Simulation summary

perturbation theory (r²SCAN) run on BN in P63/mmc, temperature: 300, bands: hse06, carriers: holes, doping: 19 finished: ε∞ used in AMSET = 3.7